At the r²SCAN level, Ga3Al3N4As2 [Pmm2] (+1% uniaxial strain along [010]) shows a D(E) averaged from about 0.4 eV below to about 0.4 eV above E_F of 0.090 states/eV per atom, a strain energy of 0.620 meV/atom and a uniaxial stress σ (positive in tension) of 1.627 GPa. At the r²SCAN level, C1 N1 Ti2 [No. 65] (applied [001]–[100] shear of +3.6%) shows a D(E) averaged from about 0.4 eV below to about 0.4 eV above E_F of 0.306 states/eV per atom, a strain energy of 8.140 meV/atom and a shear component of the stress tensor of 7.451 GPa. According to PBE, TaNbC2 [P-6m2] (P-6m2 order with 33% unlike pairs) (remark: doubtful) has a D(E) averaged from about 0.4 eV below to about 0.4 eV above E_F of 0.449 states/eV per atom. According to GFN1-xTB (tight binding), spinel CuTi2S4 ((001) in-plane biaxial strain of +2%, no out-of-plane cell relaxation) has a D(E) averaged from about 0.4 eV below to about 0.4 eV above E_F of 1.044 states/eV per atom, a strain energy of 7.809 meV/atom and a mean in-plane stress (negative in compression) of 3.168 GPa. According to LDA, Sn3Sb4 [I-43d] (at 3 GPa) has a D(E) averaged from about 0.4 eV below to about 0.4 eV above E_F of 0.576 states/eV per atom. According to LDA, V2Se5 [Pbam] (at 3 GPa) has a D(E) averaged from about 0.4 eV below to about 0.4 eV above E_F of 0.841 states/eV per atom, a spin polarization ratio near the Fermi energy of 0.18 % and a highest spin moment of any atom of 0.027 μB. According to PBEsol, SnGePb12 [R3m] has a D(E) averaged from about 0.4 eV below to about 0.4 eV above E_F of 0.299 states/eV per atom. According to PBE, Fe1 O2 [No. 227] has a D(E) averaged from about 0.4 eV below to about 0.4 eV above E_F of 0.691 states/eV per atom, a spin polarization ratio near the Fermi energy of -99.52 % and a highest spin moment of any atom of 1.802 μB. According to r²SCAN, Pa3Sb4 [I-43d] (-0.5% uniaxial strain along [110]) has a D(E) averaged from about 0.4 eV below to about 0.4 eV above E_F of 2.215 states/eV per atom, a strain energy of 0.215 meV/atom and a uniaxial stress σ (positive in tension) of -0.571 GPa. At the rSCAN level, C1 N7 Ti8 [No. 65] ((001)-plane biaxial strain: +3%) shows a D(E) averaged from about 0.4 eV below to about 0.4 eV above E_F of 0.415 states/eV per atom. At the PBEsol level, C7 Ge5 [No. 25] shows a D(E) averaged from about 0.4 eV below to about 0.4 eV above E_F of 0.165 states/eV per atom. According to rVV10, Mo2 Se1 Ta2 Te7 [No. 6] has a D(E) averaged from about 0.4 eV below to about 0.4 eV above E_F of 0.488 states/eV per atom. According to r²SCAN, Nb1 O8 Ti3 [No. 10] (applied [010]–[001] shear of +1.5%) (remark: doubtful) has a D(E) averaged from about 0.4 eV below to about 0.4 eV above E_F of 0.332 states/eV per atom. At the PBEsol level, Hf1 O8 Ti1 V2 [No. 6] (at 8 GPa) shows a D(E) averaged from about 0.4 eV below to about 0.4 eV above E_F of 0.392 states/eV per atom, a spin polarization ratio near the Fermi energy of 92.01 % and a highest spin moment of any atom of 1.022 μB. According to PBEsol+D3(BJ), ordered Sn0.5Si0.5Se2 [No. 164] (remark: doubtful) has a D(E) averaged from about 0.4 eV below to about 0.4 eV above E_F of 0.329 states/eV per atom. At the r²SCAN level, ordered Ta0.5Nb0.5N [No. 8] ((010)-plane biaxial strain: -2%) shows a D(E) averaged from about 0.4 eV below to about 0.4 eV above E_F of 0.474 states/eV per atom, a strain energy of 9.482 meV/atom and a mean in-plane stress (negative in compression) of -5.389 GPa.